gas-phase reaction Ru(cymene) + C6H5OH → RuH(OC6H5)(cymene), second reactant: a molecular model of a phenolic hydroxyl; surface modeled: an oxidised carbon mask, or a resist; cymene: p-cymene
functional: ωB97X-D3(BJ) (ωB97X-V for some structures)
remark: another of the model's groups binds in the highest saddle, which may lie too low
entropy change from separated reactants to the transition state on the singlet potential energy surface at 298 K and 1 bar: -216.4 J/(mol K)
change in zero-point energy on going from the free reactants to the singlet transition state: -4.6 kJ/mol

gas-phase protolysis Nb((CH3)3CN)(N(CH3)2)3 + CH3OH → Nb((CH3)3CN)(N(CH3)2)2(CH3O) + HN(CH3)2
functional: ωB97X-D3(BJ)
entropy change from separated reactants to the transition state on the singlet potential energy surface at 298 K and 1 bar: -176.7 J/(mol K)
change in zero-point energy on going from the free reactants to the singlet transition state: -0.7 kJ/mol

vapor-phase ligand metathesis of ZrH2Cl2 with SiH4 giving ZrH3Cl and SiH3Cl
functional: ωB97X-D3(BJ)
entropy change from separated reactants to the transition state on the singlet potential energy surface at 298 K and 1 bar: -150.5 J/(mol K)
change in zero-point energy on going from the free reactants to the singlet transition state: 10.5 kJ/mol

gas-phase reaction SiCl(CH3)3 + CH3CH2OH → SiCl(CH3)2(OCH2CH3) + CH4
functional: ωB97X-D3(BJ)
entropy change from separated reactants to the transition state on the singlet potential energy surface at 298 K and 1 bar: -169.9 J/(mol K)
change in zero-point energy on going from the free reactants to the singlet transition state: -3.7 kJ/mol

vapor-phase ligand metathesis of WBr5 with SiH2Cl2 giving WHBr4 and SiHBrCl2
functional: ωB97X-D3(BJ)
entropy change from separated reactants to the transition state on the doublet potential energy surface at 298 K and 1 bar: -188.5 J/(mol K)
change in zero-point energy on going from the free reactants to the doublet transition state: 3.3 kJ/mol

the gas-phase reaction Mo(cyclo[CH2CHCHCHCHCHCH])(CO)2 + Si(OH)3(Si(OH)3) → Mo(cyclo[CH2CHCHCHCHCHCH])(Si(OH)3)2(CO)2, second reactant: a molecular model of an oxygen vacancy, which is an Si-Si bond; surface modeled: silica
functional: ωB97X-D3(BJ)
remark: another of the model's groups binds in the highest saddle, which may lie too low
entropy change from separated reactants to the transition state on the singlet potential energy surface at 298 K and 1 bar: -237.7 J/(mol K)
change in zero-point energy on going from the free reactants to the singlet transition state: 11.1 kJ/mol

the gas-phase abstraction VCl4 + H → VCl3 + HCl
functional: ωB97X-D3(BJ)
entropy of activation at 298 K and 1 bar relative to the separated reactants on the triplet path: -73.1 J/(mol K)

the gas-phase protolysis SiH3N(CH3)2 + (CH3)3CNH2 → SiH3NHC(CH3)3 + HN(CH3)2
functional: ωB97X-D3(BJ)
entropy change from separated reactants to the transition state on the singlet potential energy surface at 298 K and 1 bar: -192.3 J/(mol K)
change in zero-point energy on going from the free reactants to the singlet transition state: -2.8 kJ/mol

addition RuOF4(g) + HF(g) → Ru(OH)F5(g)
functional: ωB97X-D3(BJ)
remark: spin-contaminated
entropy change from separated reactants to the transition state on the singlet potential energy surface at 298 K and 1 bar: -130.6 J/(mol K)
change in zero-point energy on going from the free reactants to the singlet transition state: -2.1 kJ/mol

gas-phase reaction BCl2F + HF → BClF2 + HCl
functional: ωB97X-D3(BJ)
entropy change from separated reactants to the transition state on the singlet potential energy surface at 298 K and 1 bar: -138.2 J/(mol K)
change in zero-point energy on going from the free reactants to the singlet transition state: -2.7 kJ/mol

gas-phase abstraction Ir(cod)Cp + CH3 → Ir(cyclo[CH2CH2CHCHCH2CHCHCH])Cp + CH4, cod: 1,5-cyclooctadiene
functional: ωB97X-D3(BJ)
entropy change from separated reactants to the transition state on the doublet potential energy surface at 298 K and 1 bar: -137.5 J/(mol K)
change in zero-point energy on going from the free reactants to the doublet transition state: -3.3 kJ/mol

gas-phase reaction SiHClF2 + HF → SiHF3 + HCl
functional: ωB97X-D3(BJ)
entropy change from separated reactants to the transition state on the singlet potential energy surface at 298 K and 1 bar: -141.5 J/(mol K)
change in zero-point energy on going from the free reactants to the singlet transition state: 1.7 kJ/mol

gas-phase protolysis Ta((CH3)3CN)(N(CH3)2)3 + CH3CH(CH3)OH → Ta(CH3CH(CH3)O)((CH3)3CN)(N(CH3)2)2 + HN(CH3)2
functional: ωB97X-D3(BJ)
entropy change from separated reactants to the transition state on the singlet potential energy surface at 298 K and 1 bar: -197.3 J/(mol K)
change in zero-point energy on going from the free reactants to the singlet transition state: -3.0 kJ/mol

gas-phase oxygen transfer Rh(hfac)(CO) + N2O → RhO(hfac)(CO) + N2, hfac: hexafluoroacetylacetonate
functional: ωB97X-D3(BJ)
entropy of activation at 298 K and 1 bar relative to the separated reactants on the triplet path: -147.4 J/(mol K)
zero-point correction to the triplet barrier height measured from the separated reactants: -3.8 kJ/mol

the gas-phase insertion SiH(N(CH3)2)3 + SiF2 → CH3N(CH3)Si(N(CH3)2)(SiHF2)N(CH3)CH3
functional: ωB97X-D3(BJ)
entropy change from separated reactants to the transition state on the singlet potential energy surface at 298 K and 1 bar: -172.5 J/(mol K)
change in zero-point energy on going from the free reactants to the singlet transition state: 4.4 kJ/mol

gas-phase reaction NbF4I + HI → NbF3I2 + HF
functional: ωB97X-D3(BJ)
entropy change from separated reactants to the transition state on the singlet potential energy surface at 298 K and 1 bar: -153.1 J/(mol K)
change in zero-point energy on going from the free reactants to the singlet transition state: -0.4 kJ/mol

gas-phase reaction VOCl3 + CH3OH → VO(CH3O)Cl2 + HCl
functional: ωB97X-D3(BJ)
entropy change from separated reactants to the transition state on the singlet potential energy surface at 298 K and 1 bar: -158.3 J/(mol K)
change in zero-point energy on going from the free reactants to the singlet transition state: -9.5 kJ/mol

addition RuOF4(g) + SiH2Cl2(g) → Ru(SiH2ClO)ClF4(g)
functional: ωB97X-D3(BJ)
remark: spin-contaminated
entropy change from separated reactants to the transition state on the singlet potential energy surface at 298 K and 1 bar: -167.2 J/(mol K)
change in zero-point energy on going from the free reactants to the singlet transition state: 1.3 kJ/mol

gas-phase protolysis Sc(Me-amd)Cp2 + HCOOH → Sc(Me-amd)(HCOO)Cp + CpH, Me-amd: N,N'-dimethylacetamidinate
functional: ωB97X-D3(BJ)
entropy change from separated reactants to the transition state on the singlet potential energy surface at 298 K and 1 bar: -174.5 J/(mol K)
change in zero-point energy on going from the free reactants to the singlet transition state: -12.8 kJ/mol

vapor-phase ligand metathesis of TaH2F3 with SiH4 giving TaH3F2 and SiH3F
functional: ωB97X-D3(BJ)
entropy change from separated reactants to the transition state on the singlet potential energy surface at 298 K and 1 bar: -144.4 J/(mol K)
change in zero-point energy on going from the free reactants to the singlet transition state: 9.2 kJ/mol

the gas-phase protolysis MoCl4 + HBr → MoBrCl3 + HCl
functional: ωB97X-D3(BJ)
entropy of activation at 298 K and 1 bar relative to the separated reactants on the triplet path: -132.5 J/(mol K)
zero-point correction to the triplet barrier height measured from the separated reactants: 4.5 kJ/mol

protolysis of cyclopentadienyl(nitrosyl)nickel by N2H4 in the gas phase, giving Ni(NH2NH)(NO) and cyclopentadiene
functional: ωB97X-D3(BJ)
remark: spin-contaminated
entropy change from separated reactants to the transition state on the singlet potential energy surface at 298 K and 1 bar: -136.2 J/(mol K)
change in zero-point energy on going from the free reactants to the singlet transition state: -12.1 kJ/mol

gas-phase protolysis Ti(CH3)2Cp2 + CH3OH → Ti(CH3O)(CH3)2Cp + CpH
functional: ωB97X-D3(BJ)
entropy change from separated reactants to the transition state on the singlet potential energy surface at 298 K and 1 bar: -159.8 J/(mol K)
change in zero-point energy on going from the free reactants to the singlet transition state: -13.0 kJ/mol

the gas-phase protolysis Rh(CH2CHCHCH2)Cp + HCl → Rh(CH2CHCHCH2)Cl + CpH
functional: ωB97X-D3(BJ)
entropy change from separated reactants to the transition state on the singlet potential energy surface at 298 K and 1 bar: -141.1 J/(mol K)
change in zero-point energy on going from the free reactants to the singlet transition state: -0.3 kJ/mol